Calculations on Ca2InS3 (P-3m1) with r²SCAN+rVV10 yield a ratio of the second-largest to the largest principal plasma energy of 0.85, a planar-surface αs of 78 %, a daylight transmittance at a film thickness of 10 nm of 77 %, a −ε′/ε″ (1550 nm) of 0.00 and a reflectance R at λ = 1550 nm of 13 %.
With r2SCAN, we obtain for CdIn (I41/a) a ratio of the second-largest to the largest principal plasma energy of 0.85, a planar-surface αs of 18 %, a daylight transmittance at a film thickness of 10 nm of 17 %, a −ε′/ε″ (633 nm) of 1.25, a reflectance R at λ = 633 nm of 80 % and a reflectance difference between polarizations at 633 nm of 4 points.
Calculations on LuScTe2 (R-3m) with r2SCAN yield a ratio of the second-largest to the largest principal plasma energy of 1, a planar-surface αs of 47 %, a daylight transmittance at a film thickness of 10 nm of 75 %, a −ε′/ε″ (532 nm) of 0.00, a reflectance R at λ = 532 nm of 16 % and a reflectance difference between polarizations at 532 nm of 2 points.
With r²SCAN+rVV10, we obtain for GaSn2Bi (I-42d) a ratio of the second-largest to the largest principal plasma energy of 1, a planar-surface αs of 52 %, a daylight transmittance at a film thickness of 10 nm of 26 %, a −ε′/ε″ (1550 nm) of 0.00, a reflectance R at λ = 1550 nm of 54 % and a reflectance difference between polarizations at 1550 nm of 1 points.
With r2SCAN, we obtain for Pt2Si (P-62m) a ratio of the second-largest to the largest principal plasma energy of 0.81, a planar-surface αs of 47 %, a daylight transmittance at a film thickness of 10 nm of 15 %, a −ε′/ε″ (633 nm) of 0.00, a reflectance R at λ = 633 nm of 55 % and a reflectance difference between polarizations at 633 nm of 1 points.
With r2SCAN, we obtain for La2AlI3 (P-6m2) a ratio of the second-largest to the largest principal plasma energy of 1, a planar-surface αs of 74 %, a daylight transmittance at a film thickness of 200 nm of 2 %, a −ε′/ε″ (555 nm) of 0.00, a reflectance R at λ = 555 nm of 20 % and a reflectance difference between polarizations at 555 nm of 2 points.
Calculations on MgTi4O3 (R-3m) with r2SCAN yield a ratio of the second-largest to the largest principal plasma energy of 1, a planar-surface αs of 54 %, a daylight transmittance at a film thickness of 10 nm of 31 %, a −ε′/ε″ (633 nm) of 0.00, a reflectance R at λ = 633 nm of 49 % and a reflectance difference between polarizations at 633 nm of 5 points.
With r2SCAN, we obtain for Th2C3 (I-43d) a ratio of the second-largest to the largest principal plasma energy of 1, a planar-surface αs of 49 %, a daylight transmittance at a film thickness of 10 nm of 25 %, a −ε′/ε″ (633 nm) of 0.00, a reflectance R at λ = 633 nm of 44 % and a reflectance difference between polarizations at 633 nm of 0 points.